{"formula": "bond-breaking step MoOCl4* → MoOCl3* + Cl* on oxygen-precovered molybdenum (321), 10.8 O nm⁻²", "case": "supercell area of 1.11 nm²", "xc": "harmonic transition-state theory on RPBE//rev-vdW-DF2", "remark": "the barrier may be too high, as the path starts above the reactants' lowest state; the layer rearranges into a higher form than its reference, and a lower one may exist; may be too fast, as any rise to the separated fragments isn't counted", "log10 of the reaction probability per collision from the gas (300 °C, if the layer doesn't block it)": -5.1}
{"formula": "HCOOH* → COOH* + H* on Ru(0001) already carrying 9.8 × 10¹⁴ CO/cm²", "case": "supercell area of 1.02 nm²", "xc": "harmonic transition-state theory on RPBE//rev-vdW-DF2", "remark": "any barrier to entering the layer is left out", "log10 of the reaction probability per collision from the gas (300 °C, if the layer doesn't block it)": -15.3}
{"formula": "the reaction CH3OH* → CH2OH* + H* on Rh(111) precovered with 9.9 CO per nm²", "case": "1.01 nm² cell", "xc": "harmonic transition-state theory on rev-vdW-DF2", "remark": "this method missed its lab check on clean surfaces' barriers; the barrier may be too high, as the path starts above the reactants' lowest state; any barrier to entering the layer is left out", "log10 of the reaction probability per collision from the gas (300 °C, if the layer doesn't block it)": -5.0}